DFT results

formula; symmetry; system; method; remark; result; expt.
trigonal S2Se2SnZr; P3m1; niobium on the tin site (Nb_Sn), substitution level 1/4; HSE06; -; calculated electronic gap between occupied and empty levels 0.000 eV; -
hexagonal Au2Ga2In; P6_3/mmc; cadmium on the indium site (Cd_In), substitution level 1/6; r2SCAN; -; substitutional energy 0.23 eV; -
rhombohedral C2MoTi(11-20) slab; R-3m; 6.1 Å thick; LDA; -; DOS within ~0.2 eV of EF 0.532 states/eV per atom; -
tetragonal AlCo; P4/mmm; -; PET-OMat-S (machine-learned potential); doubtful: the cell and its end members may not have kept one structure; alloy formation energy referenced to the Fm-3m phases of aluminum and cobalt -616.2 meV per atom; -
AlCu; P-6m2; -; r2SCAN; doubtful; DOS within ~0.4 eV of EF 0.208 states/eV per atom; -
CsCl-type ruthenium monosilicide; Pm-3m; neutral silicon vacancy (V_Si), 32 atoms/cell; PBEsol; doubtful; DOS within ~0.4 eV of EF 0.281 states/eV per atom; -
Li8HfO6; R-3; N substituting for O, 16.7% N; r2SCAN+rVV10; -; "cell spin magnetic moment 1 μ_B; maximum atom-resolved spin moment 0.546 μ_B"; -
trigonal PtS2Se2Sn; P3m1; neutral selenium-on-platinum antisite (Se_Pt), 24 atoms/cell; PBE+D3(BJ); -; calculated electronic gap between occupied and empty levels 0.129 eV; -
tetragonal ordered AlP0.2As0.8(100) slab; I-4; 8.9 Å thick; SevenNet-0 (machine-learned potential); -; specific surface energy 1.09 J m⁻²; -
trigonal AlAs3GaIn(11-20) slab; P3m1; 8.3 Å thick; r2SCAN+D3(BJ); doubtful: it includes the strain energy of another functional's geometry; specific surface energy 0.77 J m⁻²; -
orthorhombic ordered In0.25Ga0.75As; Amm2; neutral indium vacancy (V_In), supercell size: 32 atoms, reference: pure elements; PBEsol; -; formation energy 2.80 eV; -
orthorhombic AlTaO4 (aluminum tantalate); Cmc2_1; -; r2SCAN+rVV10; doubtful: it includes the strain energy of another functional's geometry; formation energy per atom -3.02 eV atom⁻¹; -
C2Si; P3m1; (11-20) surface, 4.4 Å film; r2SCAN+rVV10; -; electron affinity 4.96 eV; -
monoclinic ordered Hf0.5Zr0.5S2; C2/m; bismuth on the hafnium site (Bi_Hf), substitution level 1/6; SevenNet-0+D3(BJ) (machine-learned potential); -; substitutional energy 4.28 eV; -
orthorhombic CdSSe2TeZn3; Pmm2; -; Stillinger-Weber (force field); -; bulk elastic modulus 72 GPa; -
fcc ruthenium(111) slab; -; 11.0 Å thick; PBE; -; work function φ 4.92 eV; Ru (P63/mmc): work function 4.73 eV (contact potential difference)